crystal; space group; case; method; remark; calculated VBM–CBM gap [eV]
WAg; Cmme, No. 67; (010) slab, 8.9 Å thin film; DFT (r2SCAN); -; 0.00
LaCoBC; P4/nmm, No. 129; -; vdW-DF-cx; -; 0.00
MgAg2Cu; I4/mmm, No. 139; (100) slab, 6.0 Å thin film; HSE03; -; 0.00
PbSnSe3; C2; -; DFT (LDA); -; 0.00
V3N2; R-3c, No. 167; (0001) slab, 9.4 Å thin film; DFT (r2SCAN); -; 0.00
CuBiO3; -; (001) film, about 13 Å thick (on the ordered crystal's own axes), with Sb for the outermost Bi; hybrid DFT (HSE06); -; 1.66
Si2Te2I; P-1, No. 2; ultrathin sheet, 2-layer-thick film; HSE06+D3; -; 2.12
NaLiTe; Pnma; (010) surface, 11.4 Å film; DFT (r2SCAN); -; 2.69
Ti3Zn2O; P4132, No. 213; (001) slab, 5.1 Å thin film; HISS; -; 0.00
NaCoF3; Cmcm; (110) surface, 5.7 Å film; DFT (r2SCAN); doubtful: two programs disagree under PBEsol; 1.75
SrFeB; P4/nmm, No. 129; -; hybrid DFT (HSE06); -; 0.00
KHSe3; P-1, No. 2; -; DFT (r2SCAN); -; 1.00
LaYInGa; F-43m, No. 216; (110) slab, 7.9 Å thin film; optB88-vdW; -; 0.00
TiCu2Ga; Fm-3m; -; HSE03; -; 0.00
ZnMoN2; P63/mmc, No. 194; (11-20) slab, 5.8 Å thin film; DFT-PBEsol; doubtful: the gap is so narrow that the bands may be crossed or inverted; 0.02
HfZr4Ag; P4/mmm, No. 123; (110) slab, 4.4 Å thin film; hybrid DFT (HSE06); -; 0.00
Mg2Sc6N; Fm-3m, No. 225; (111) slab, 5.2 Å thin film; HISS; -; 0.00
La2Pt3NiIn2; P3m1, No. 156; (11-20) slab, 6.9 Å thin film; HISS; -; 0.00
GeSiCSn; Pmm2, No. 25; (100) slab, 9.0 Å thin film; DFT (r2SCAN); -; 0.00
Li2PbSnS2Se2; P2, No. 3; -; hybrid DFT (HSE06); -; 2.48
MgZn3C4N8; R-3m, No. 166; -; evGW0@r2SCAN; -; 4.27
SrPt2CuSi2; -; slab cut parallel to the (10-10) plane, film thickness ~11 Å, plane indexed on the ordered lattice, Pd replacing the outermost Pt atoms; SG4; -; 0.00
SrAgAl2Si; Imm2; (100) surface, 6.3 Å film; hybrid DFT (HSE06); -; 0.00
Hf2SnSe6; C2/m, No. 12; ultrathin sheet, 2-layer-thick film; r2SCAN+D3(BJ); -; 0.65